DFT results

formula  space group  theory  result
cubic B6 Co21 Nb2  Fm-3m  DFT (r2SCAN)  average Nb Bader charge 1.32 e; average Co Bader charge 0.01 e; average B Bader charge -0.47 e
rhombohedral B2 Bi1 O6 Sc1  R-3  DFT (r2SCAN)  average Bi Bader charge 2.08 e; average Sc Bader charge 2.19 e; average B Bader charge 2.41 e; average O Bader charge -1.52 e
rhombohedral In1 Na1 Se2  R-3m  DFT (r2SCAN)  average Na Bader charge 0.86 e; average In Bader charge 1.28 e; average Se Bader charge -1.07 e
rock-salt YbO  -  DFT (r2SCAN)  average Yb Bader charge 1.52 e; average O Bader charge -1.52 e